| Formula | Symmetry | System | Theory | Density of states within about 0.4 eV of the Fermi level [states/eV per atom] |
|---|---|---|---|---|
| tungsten molybdenum nitride WMo$_{5}$N$_{6}$ | R32, no. 155 | Zr dopant on a Mo site (site 1 of 3), 1-in-20 replacement | r²SCAN | 0.528 |
| Ga$_{8}$N$_{3}$P$_{3}$Sb$_{2}$ | Pm, no. 6 | neutral Li at an interstitial site, 32-atom simulation cell | PBEsol | 0.144 |